Calculations on the N–Ga complex (N_O–Ga_Zn) in wurtzite ZnO with PBE0 yield an association energy (> 0 is attractive) for Ga_Zn⁺¹ + N_O⁰ ⇌ (Ga_Zn–N_O)⁺¹ of 0.15 eV and an association energy (> 0 is attractive) for Ga_Zn⁺¹ + N_O⁻¹ ⇌ (Ga_Zn–N_O)⁰ of 0.98 eV. Calculations on the Ta–La complex (Ta_Hf–La_Hf) in HfO₂ (space group #29) with PBE0 (remark: some electrons of La_Hf–Ta_Hf(-5) may be the host's own; La_Hf–Ta_Hf(-5) may not be converged; some electrons of Ta_Hf(-4) may be the host's own) yield an association energy (> 0 is attractive) for La_Hf⁻¹ + Ta_Hf⁻⁴ ⇌ (La_Hf–Ta_Hf)⁻⁵ of -0.19 eV.